Calculated properties

HSE06 hybrid DFT run on the Σ17 (334)[1-10] symmetric tilt grain boundary in diamond-cubic Si (remark: from thin grains and few k-points, so it can be tenths of an eV off; may depend on the cell's size) finished: computed Eg = 1.20 eV, energy of the highest occupied state relative to the bulk valence-band top = -0.03 eV, lowest unoccupied level relative to the bulk conduction band minimum = 0.03 eV
r2SCAN meta-GGA run on Σ3 [1-10] (11-1)/(-1-15) asymmetrical tilt grain boundary in diamond-structure carbon (remark: from thin grains and few k-points, so it can be tenths of an eV off; the two grains' band edges are offset, which narrows the gap; a lower structure may exist; the boundary was relaxed in a higher electronic state) finished: computed Eg = 1.81 eV
HSE06 hybrid DFT run on Σ13 (431)[-111] symmetric tilt grain boundary in diamond-cubic Ge (remark: from thin grains and few k-points, so it can be tenths of an eV off) finished: computed Eg = 0.84 eV, energy of the highest occupied state relative to the bulk valence-band top = -0.06 eV, lowest unoccupied level relative to the bulk conduction band minimum = 0.07 eV
r2SCAN meta-GGA run on AlN (P63mc), ordered alloy with Si on 1 of 8 Al sites, wurtzite structure, neutral Al7SiN8 cell of symmetry P3m1, in shear on (10-10) along [-12-10], other stresses relaxed (remark: on a k-mesh that may miss the band edges) finished: computed E_LUMO − E_HOMO (shear strain = 17.5%, zero if carrier-doped by the guest) = 0.00 eV, computed E_LUMO − E_HOMO (shear strain = 21%, zero if carrier-doped by the guest) = 0.00 eV, computed E_LUMO − E_HOMO (shear strain = 24.5%, zero if carrier-doped by the guest) = 0.00 eV, computed E_LUMO − E_HOMO (shear strain = 28%, zero if carrier-doped by the guest) = 0.00 eV